First-principles data

SrScPt2Ga2 (P-3m1) by r²SCAN -> mean atomic volume 20.6 Å^3/atom
Cr₄HgCuS₈ (F-43m, cubic) by r²SCAN -> ΔEf -0.85 eV atom⁻¹
ScRhCuGa (F-43m) by r²SCAN -> absorptive part of the interband relative permittivity at 3 eV 15, absorptive part of the interband relative permittivity at 5 eV 12
Al₂Ti₆Ge (P-62m, hexagonal) by r²SCAN -> Vzz(Al) 3.33 ×10²¹ V/m², asymmetry parameter of the electric field gradient at Al 0.02, Al NQCC (absolute value) 11.8 MHz, highest NQR transition frequency for Al 3.54 MHz, Vzz(Ge) -0.70 ×10²¹ V/m², asymmetry parameter of the electric field gradient at Ge 0.08